DFT results

With r²SCAN+rVV10, we obtain for a surface Mo atom (bonded to 10 Mo, and to 2 F and W of the adsorbate; 0.1 Å below the adsorbate-free surface's top heavy atom) beside intact adsorbed WF6 on clean Mo(110) (areal coverage of 0.89 per square nanometer) (remark: partly dissociated, with a bond stretched by over 18%; at best metastable, as a reacted form is lower) a smallest bonded Mo–Mo distance of 2.61 Å, a maximum Mo–Mo bond length of 3.33 Å, a Mo–F bond length to the adsorbate of 2.32 Å and a Mo–W bond length to the adsorbate of 2.49 Å.